Calculated properties

Within DFT-PBEsol, hexagonal ordered Zr0.5Ti0.5N [P-6m2] is found to have an average DOS within approximately ±0.2 eV of the Fermi level of 0.269 states/eV per atom, an average vF of 5.343 10⁵ m/s, a free-carrier plasma energy averaged over all directions of 4.456 eV, a basal-plane Drude plasma energy ħω_p of 3.490 eV, an ωp ∥ c of 5.933 eV and a ⟨ρλ⟩ (orientational average) of 14.12 10⁻¹⁶ Ω m².